Computed values

## Hf3MnNi12 (P4/mmm)
r2SCAN results
Hf 5d projected DOS at the Fermi level (states/eV per Hf atom): 0.12
Mn 3d projected DOS at the Fermi level (states/eV per Mn atom): 0.24
Ni 3d projected DOS at the Fermi level (states/eV per Ni atom): 0.26

## Rb2CeCu3Te5 (C2/m)
r²SCAN+rVV10 results
Ce-projected spin moment magnitude from a calculation with spin-orbit coupling: 0.88 Bohr magnetons
total spin moment M_spin with spin–orbit coupling (SOC): 0.73 μB per formula unit

## BaSrLaNbO6 (P222)
r2SCAN results
electron effective mass me* along the b direction: 0.66 m₀
electron effective mass along a: 0.70 m₀
electron effective mass along the c axis: 14 m₀

## KAlF4 (P4/mmm)
r2SCAN results
per-atom electron population of the occupied K(3p) states: 6.0
DOS-weighted average of E − E_VBM over occupied K 3p states: -9.70 eV
per-atom electron population of the occupied Al(3p) states: 0.5
DOS-weighted average of E − E_VBM over occupied Al 3p states: -3.52 eV
per-atom electron population of the occupied F(2p) states: 5.7
DOS-weighted average of E − E_VBM over occupied F 2p states: -1.70 eV